| Formula | Case | Theory | Remark | net spin within the atom's Voronoi cell [electrons] |
|---|---|---|---|---|
| silicon | (Zn(Si)–Cu(i)) defect complex, charge 0, spin 1/2, about Cs symmetry, nucleus: Cu with 1 Zn at 2.32 Å and 7 Si at 2.52 to 2.89 Å, part of the defect, 2.53 Å from the atom with the most spin | DD-PBE0 on HSE06 geometries | - | 0.055 |
| 4H-silicon carbide | (F(C)–F(i)) defect complex, 4H polytype, charge +1, spin 1/2, on the quasi-cubic site of C, about C1 symmetry, nucleus: F with 2 Si at 1.76 to 1.80 Å, part of the defect, 2.95 Å from the atom with the most spin | PBEsol on HSE06 geometries | probably depends on the cell's size | 0.030 |